Within PBEsol on r2SCAN geometries, palladium in place of an molybdenum atom in amorphous Mo2C (average over sites) (remark: not checked against measurements; a learned potential made the glass; some hops end in hardly any well; sites were chosen for an easy hop of the host's atom) is found to have a barrier to hop into a neighbouring Mo vacancy of 0.51 eV and an activation energy of the vacancy hop relative to Mo's own (barrier difference less binding) of -0.78 eV.